Computed values

compound  space group  case  method  remark  result
strontium cobalt oxide SrCo4O8  R-3m  -  r2SCAN meta-GGA  -  bulk modulus B_0 107 GPa
Ag3SbO4  P-43n  -  r2SCAN meta-GGA  -  calculated energy band gap 0.00 eV
beryllium aluminum hydride BeAlH5  P21  (101) slab  r2SCAN meta-GGA  -  E_vac − E_CBM (semilocal DFT) 3.08 eV; semilocal ionisation potential IP = E_vac − E_V 7.33 eV
Be2GeSiN4  Pmn21  -  HSE06 with spin-orbit coupling where it matters, over all directions  -  CBM effective mass 0.40 m₀
Sm4PdCu3  Pmm2  (001) surface, sites: 1  RPA, on RPBE's structures  -  adsorption energy of CO in the random phase approximation -1.16 eV
ordered Ta1.5Nb0.5Co  Fmm2  (131) slab  the study of adsorption in HSE06+D4 (starting from r2SCAN's structures)  on one of two sides that nearly tie  ΔE_ads of H (HSE06-D4) -1.28 eV; E_ads of CH3 (HSE06+D4) -0.57 eV; HSE06-D4 adsorption energy of H relative to that of CH3 -0.71 eV
intermetallic MnFeAl12  Amm2  -  r2SCAN meta-GGA  -  highest magnetic moment on any atom 1.01 μB; magnetic polarization J 0.00 T; spin polarization ratio at the Fermi energy (absolute value) 0.00 %
calcium nickel germanide Ca2NiGe2  C2/m  -  r2SCAN+rVV10  -  cell volume per atom 20.4 Å3/atom
barium ruthenium vanadium oxide Ba7Ru16VO48  P31m  -  r2SCAN meta-GGA  -  calculated energy band gap 0.33 eV
HoIrSn  P-62m  -  r2SCAN meta-GGA  -  cell volume per atom 20.7 Å3/atom
tetragonal TiCaO3  I4/mcm  -  r2SCAN meta-GGA  no self-trapped carrier was found  self-trapping energy E_ST for electrons 0.00 eV
Fe6AlGe  P4/mmm  (210) surface  r2SCAN meta-GGA  -  surface energy σ 2.26 J m⁻²